Task: estimate the DFT (PBEsol) result for the (010) facet of Rb2PdO2 [Immm, #71] (9.2 Å film).
Answer: ionisation energy 2.90 eV

Q: What does DFT (r2SCAN) give for the (101) surface of Ra2TeH2 [I4/mmm] (4.2 Å film)?
A: The ionisation energy is 3.31 eV.

Q: What does DFT (LDA) give for the (110) surface of CsO [Cmce] (10.6 Å film)?
A: The ionisation energy is 1.85 eV.

Q: What does mTASK give for the (110) surface of ZnO2 [Pa-3] (5.2 Å film)?
A: The ionisation energy is 4.91 eV.

Task: estimate the hybrid DFT (HSE06) result for the (10-10) facet of LiCrSe2 [P-3m1, #164] (9.5 Å film).
Answer: ionisation energy 6.07 eV

Q: What does r²SCAN+D3(BJ)-ATM give for the (001) facet of VSiO3 [C2/c, #15] (5.0 Å film) (remark: not the ground state)?
A: The ionisation energy is 4.51 eV.

Q: What does DFT (r2SCAN) give for the (11-20) surface of ZnAlPS [R3m] (5.7 Å film)?
A: The ionisation energy is 5.85 eV.

Task: estimate the DFT (r2SCAN) result for the (010) surface of KAuCdS2 [P2/c] (21.4 Å film).
Answer: ionisation energy 5.07 eV

Task: estimate the DFT (LDA) result for the (110) facet of BNbO4 [F-43m, #216] (13.4 Å film).
Answer: ionisation energy 6.81 eV

Task: estimate the DFT (LDA) result for a nanosheet of orthorhombic silicon diphosphide [Pnma, #62] (1 layer).
Answer: ionisation energy 5.94 eV

Task: estimate the rVV10 result for a nanosheet of HfSn2S3Se3 [R3, #146] (1 layer) (remark: doubtful).
Answer: ionisation energy 6.12 eV

Task: estimate the HISS result for a neutral indium-on-gallium antisite defect (site 1 of 5) in a sheet of InGa5TeSe5 (36-atom cell) (remark: doubtful).
Answer: ionisation energy 6.27 eV